First-principles data

crystal; space group; functional; result
YLiTe2; R-3m; GGA-PBEsol; "density ρ 5.314 g/cm3; mean distance to the closest neighbouring atom 3.001 Å; cell length a 4.272 Å; unit-cell parameter c 20.82 Å; Te-site bond length averaged over the 6 nearest neighbours 3.016 Å"
HgAg2SiO4; Pmn2_1; r²SCAN; "density ρ 7.387 g/cm3; mean distance to the closest neighbouring atom 1.867 Å; cell length a 6.470 Å; lattice parameter b 6.421 Å; unit-cell parameter c 5.502 Å; average distance from the O site to its first coordination shell 1.640 Å"
Ga2W; Cmcm; r²SCAN; "density ρ 11.88 g/cm3; mean distance to the closest neighbouring atom 2.579 Å; cell length a 3.634 Å; lattice parameter b 13.65 Å; unit-cell parameter c 3.645 Å; Ga-site bond length averaged over the 12 nearest neighbours 2.812 Å"
Ti3Ge; Pm-3n; r²SCAN; "density ρ 5.635 g/cm3; mean distance to the closest neighbouring atom 2.590 Å; cell length a 5.032 Å; Ti-site bond length averaged over the 14 nearest neighbours 2.924 Å"
YLiOSe; R3m; r²SCAN; "density ρ 4.525 g/cm3; mean distance to the closest neighbouring atom 2.348 Å; cell length a 3.744 Å; unit-cell parameter c 17.31 Å; O-site bond length averaged over the 6 nearest neighbours 2.620 Å"
Ni8CrV; P4/m; r²SCAN; "density ρ 8.941 g/cm3; mean distance to the closest neighbouring atom 2.451 Å; cell length a 5.554 Å; unit-cell parameter c 3.446 Å; V-site bond length averaged over the 12 nearest neighbours 2.476 Å"
Hf2PdIr; Fm-3m; r²SCAN; "density ρ 15.37 g/cm3; mean distance to the closest neighbouring atom 2.844 Å; cell length a 6.567 Å; Hf-site bond length averaged over the 8 nearest neighbours 2.844 Å"
Ba2MgO3; P-3m1; HSE; "density ρ 5.723 g/cm3; mean distance to the closest neighbouring atom 2.517 Å; cell length a 3.591 Å; unit-cell parameter c 9.012 Å; Ba-site bond length averaged over the 6 nearest neighbours 2.673 Å"
RbPN2; I4/mcm; r²SCAN; "density ρ 2.880 g/cm3; mean distance to the closest neighbouring atom 1.916 Å; cell length a 6.688 Å; unit-cell parameter c 7.448 Å; avg. NN distance (N) 1.511 Å; avg. NN distance (P) 1.511 Å"
InZn3Ba; I4mm; r²SCAN; "density ρ 6.233 g/cm3; mean distance to the closest neighbouring atom 2.827 Å; cell length a 4.668 Å; unit-cell parameter c 10.96 Å; average distance from the Zn site to its first coordination shell 2.677 Å"
ZnRu2Y3; P4/mmm; GGA-PBEsol; "density ρ 7.404 g/cm3; mean distance to the closest neighbouring atom 2.919 Å; cell length a 3.390 Å; unit-cell parameter c 10.43 Å; Zn-site bond length averaged over the 14 nearest neighbours 3.218 Å"
PbLi2GeTe2SSe; Cm; HSE; "density ρ 5.095 g/cm3; mean distance to the closest neighbouring atom 2.482 Å; cell length a 8.645 Å; lattice parameter b 10.18 Å; unit-cell parameter c 6.417 Å; cell angle beta (conventional cell) 130.4 deg"